DFT results

We ran r²SCAN+rVV10 on the etch step (*Si)(*SiH)SiCl2 + HCl(g) → (*Si)SiCl3 + *SiH2 (HCl breaking the Si-Si chain bond; once the site has reacted with 1 HCl) on H-covered Si(110) with one adatom bound to each topmost Si (cell area 1.25 nm²) and found that its bond length d_Si–Cl in the product for the bond formed in the reaction is 2.14 Å and its bond length d_Si–H in the product for the bond formed in the reaction is 1.51 Å.
We ran r²SCAN+rVV10 on the etch step (*N)2(*NH)Si(OH) + HCl(g) → (*N)2(*NH)SiCl + H2O(g) (HCl replacing OH) on β-Si3N4(0001) with 6.0 OH and 6.0 NH per nm² (1.50 nm² cell) (remark: the surface is metastable, as it has a lower form) and found that its bond length d_Si–Cl in the product for the bond formed in the reaction is 2.07 Å.
When the etch step (*O)2SiCl2 + Cl2(g) → (*O)SiCl3 + *OCl (Cl2 breaking the Si-O back bond) on SiO2(0001) (α-quartz, 9.7 geminal SiOH/nm²) (cell area 1.44 nm²) is calculated with r²SCAN+rVV10, the bond length d_Si–Cl in the product for the bond formed in the reaction is 2.14 Å and the bond length d_O–Cl in the product for the bond formed in the reaction is 1.68 Å.